Simulation summary

crystal, case, method, remark, "segregation energy relative to the film centre, negative if favourable [eV per Zn]"
polar o-phase (Pca21) Hf0.5Zr0.5O2 (100) film with 6 layers of metal ions and vacuum on both sides, "P along c, Hf and Zr in alternate planes, 1×2 periodicity, bare slab, doping 1 Zn_Hf and 1 V_O per 51 Å², dopant sites in the second cation plane from the face with the lower vacuum level before doping", r2SCAN on r2SCAN+rVV10 geometries, the same calculation in r2SCAN+rVV10 missed its lab check; the doped film is only metastable with the dopants in the middle; includes a rearrangement of a face with the dopants in the middle, -0.472
a free-standing (001) film of 6 cation layers cut from monoclinic (P21/c) ZrO2, "2×1 cell, bare, doped with 1 Zn for Zr and 1 O vacancy per 54 Å² cell, dopants in the outermost cation layer", r2SCAN+rVV10, this method missed its lab check; the doped film is only metastable with the dopants in the middle, -1.738
free-standing rock-salt (Fm-3m) MgO(100) slab with 7 cation layers, "3×3 cell, bare, 1 Zn_Mg per 79 Å² cell, dopants in the outermost cation layer", PBEsol on r2SCAN+rVV10 geometries, the same calculation in r2SCAN+rVV10 missed its lab check, -0.171